Computed values

## KAu2P [I-42d, No. 122], ε_biax = +0.75% in the (001) plane
HSE06 results
remark: doubtful
theoretical band-gap energy: 1.55 eV

## Cs6BiSbTe6 [R3m, No. 160]
r2SCAN results
average volume per atom: 49.2 A^3/atom

## FeCo9Pd2 [P3m1, No. 156]
PBEsol results
average volume per atom: 11.3 A^3/atom

## Mn2Cu2N [P4/mmm]
PBEsol results
magnetic moment: 1.20 Bohr magnetons per atom

## Hg6S2Se3Te [Pm, No. 6]
r2SCAN results
mean Hg-site bond distance (CN = 4): 2.675 angstrom

## SnCdSeTe [P2_1/m, No. 11]
PET-MAD-S 1.6 (machine-learned potential) results
remark: doubtful: it includes the strain energy of another functional's geometry
E_form: -0.43 eV per atom

## C4H20B4Cl2N2O6 [P-1, No. 2]
rVV10 results
remark: doubtful
hole effective mass mh* harmonically averaged over directions: 6.936 m_e

## CaTiIrAl [P4/nmm]
PET-OMat-S (machine-learned potential) results
E_form: -0.32 eV per atom